Calculated properties

Task: estimate the binary-encounter-Bethe (BEB) theory on G0W0 levels//ωB97X-D3(BJ) result for gaseous SiCl3(NMe2) (name: trichloro(dimethylamino)silane) (remark: not checked against measurements).
Answer: total cross section for ionization by electron impact at 10 eV 0.0571 Å², total cross section for ionization by electron impact at 12 eV 0.350 Å², total cross section for ionization by electron impact at 15 eV 2.44 Å², total cross section for ionization by electron impact at 20 eV 7.34 Å², total cross section for ionization by electron impact at 30 eV 14.3 Å² and total cross section for ionization by electron impact at 50 eV 19.8 Å²

Task: estimate the binary-encounter-Bethe (BEB) theory on G0W0 levels//ωB97X-D3(BJ) result for gaseous Si(OMe)3(dmp) (name: (3-dimethylaminopropyl)trimethoxysilane) (remark: not checked against measurements).
Answer: total cross section for ionization by electron impact at 10 eV 0.265 Å², total cross section for ionization by electron impact at 12 eV 1.16 Å², total cross section for ionization by electron impact at 15 eV 4.30 Å², total cross section for ionization by electron impact at 20 eV 11.8 Å², total cross section for ionization by electron impact at 30 eV 23.1 Å² and total cross section for ionization by electron impact at 50 eV 32.7 Å²